Calculated properties

[LDA on r2SCAN+rVV10 geometries] a shorted capacitor of polar (Pca21) HfO2 (001) between Si-ended MoSi2(001) electrodes, 8 cation planes thick, tetragonal MoSi2 strained to fit the film, abrupt single-domain model, polarization counted from cubic fluorite (remark: not checked against measurements): out-of-plane internal field E_int in the film (positive if parallel to the polarization) = 5.1 MV/cm
[RPBE on r2SCAN+rVV10 geometries] short-circuited LaNiO3/KNbO3/LaNiO3 (001) capacitor with a tetragonal P4mm film and LaO-terminated electrodes, 17 cation planes thick, ending in NbO2, cubic perovskite LaNiO3 strained to fit the film, started as one domain, polarity named as it started (remark: not checked against measurements; the film split into two opposed domains, so its polarization and field are only means; sensitive to the k-mesh; carriers spilled into the film in r2SCAN+rVV10, so barriers and fields reflect a pinned band edge, not the interface; rough, as the potential in the film isn't linear): out-of-plane internal field E_int in the film (positive if parallel to the polarization) = -0.1 MV/cm
[PBEsol on r2SCAN+rVV10 geometries] hexagonal wurtzite AlN(0001) slab between the Ti-terminated (111) surfaces of two TiN electrodes shorted together, 8 cation planes thick, rock-salt TiN strained to fit the film, abrupt single-domain model, with 1/3 N added for each outermost cation at its top interface, polarized toward the top interface (remark: not checked against measurements): out-of-plane internal field E_int in the film (positive if parallel to the polarization) = 4.6 MV/cm
[TASK on r2SCAN+rVV10 geometries] a shorted capacitor of wurtzite Al0.67Sc0.33N (0001) between Ti-ended TiN(111) electrodes, 8 cation planes thick, ordered alloy with zigzag chains of the rarer cation, rock-salt TiN strained to fit the film, single domain, with 1/3 F added for each outermost cation at its top interface, polarized away from the top interface (remark: not checked against measurements; the electrode is strained by up to 5.6%; an interface reacted; a band edge is near the Fermi level in r2SCAN+rVV10, so carriers may spill into the film): out-of-plane internal field E_int in the film (positive if parallel to the polarization) = 8.7 MV/cm
[LDA on r2SCAN+rVV10 geometries] a shorted capacitor of polar (Pca21) Hf0.5Zr0.5O2 (001) between W(110) electrodes, 8 cation planes thick, ordered alloy, bcc W strained to fit the film, abrupt single-domain model, polarization counted from cubic fluorite, with Ru in place of the metal of the electrode's first plane at its top interface, polarized toward the top interface (remark: not checked against measurements; an electrode reconstructed): out-of-plane internal field E_int in the film (positive if parallel to the polarization) = 4.7 MV/cm
[LDA on r2SCAN+rVV10 geometries] hexagonal wurtzite Ga0.67Sc0.33N(0001) slab between the Si-terminated (111) surfaces of two CoSi2 electrodes shorted together, 8 cation planes thick, ordered alloy with zigzag chains of the rarer cation, fluorite-type CoSi2 strained to fit the film, abrupt single-domain model (remark: not checked against measurements): out-of-plane internal field E_int in the film (positive if parallel to the polarization) = 3.0 MV/cm
[LDA on r2SCAN+rVV10 geometries] ferroelectric Pca2_1 ZrO2(001) film sandwiched between Mo(110) electrodes under short-circuit conditions, 8 cation planes thick, bcc Mo strained to fit the film, abrupt single-domain model, polarization counted from cubic fluorite, with 1/2 F added for each outermost cation at its top interface, polarized toward the top interface (remark: not checked against measurements): out-of-plane internal field E_int in the film (positive if parallel to the polarization) = 0.8 MV/cm
[PBEsol on r2SCAN+rVV10 geometries] a shorted capacitor of tetragonal (P4mm) PbTiO3 (001) between Pt(001) electrodes, 17 cation planes thick, ending in TiO2, fcc Pt strained to fit the film, abrupt single-domain model, with Al in place of all the outermost cations at its top interface, polarized toward the top interface, reached by spontaneous reversal from the opposite polarity (remark: not checked against measurements; carriers spilled into the film in r2SCAN+rVV10, so barriers and fields reflect a pinned band edge, not the interface): out-of-plane internal field E_int in the film (positive if parallel to the polarization) = -2.0 MV/cm
[LDA on r2SCAN+rVV10 geometries] shorted metal/ferroelectric/metal capacitor with P4mm PbTiO3 (001) on SrO-ended SrRuO3(001) (bottom) and under SrO-ended SrVO3(001) (top), 17 cation planes thick, ending in TiO2, cubic perovskite SrRuO3 and cubic perovskite SrVO3 strained to fit the film, abrupt single-domain model, polarized away from the top interface (remark: not checked against measurements; carriers spilled into the film in r2SCAN+rVV10, so barriers and fields reflect a pinned band edge, not the interface): out-of-plane internal field E_int in the film (positive if parallel to the polarization) = -3.2 MV/cm
[PBEsol on r2SCAN+rVV10 geometries] metal-ferroelectric-metal stack of (001)-oriented P4mm KNbO3 and Rh(001) electrodes at zero bias, 16 cation planes thick, ending in NbO2 below and KO above, fcc Rh strained to fit the film, abrupt single-domain model, polarized toward the top interface, reached by spontaneous reversal from the opposite polarity (remark: not checked against measurements; a band edge is near the Fermi level in r2SCAN+rVV10, so carriers may spill into the film): out-of-plane internal field E_int in the film (positive if parallel to the polarization) = -0.4 MV/cm
[RPBE on r2SCAN+rVV10 geometries] short-circuited Pt(111)/wurtzite Al0.67Sc0.33N(0001)/Pt(111) capacitor, 8 cation planes thick, ordered alloy with zigzag chains of the rarer cation, fcc Pt strained to fit the film, abrupt single-domain model, with Ta in place of the metal of the electrode's first plane at its top interface, polarized away from the top interface (remark: not checked against measurements; an electrode reconstructed): out-of-plane internal field E_int in the film (positive if parallel to the polarization) = 7.8 MV/cm
[TASK on r2SCAN+rVV10 geometries] ferroelectric Pca2_1 Hf0.5Zr0.5O2(001) film sandwiched between Al(110) electrodes under short-circuit conditions, 8 cation planes thick, ordered alloy, fcc Al strained to fit the film, abrupt single-domain model, polarization counted from cubic fluorite (remark: not checked against measurements; the electrode is strained by up to 6.9%; an electrode reconstructed): out-of-plane internal field E_int in the film (positive if parallel to the polarization) = 2.5 MV/cm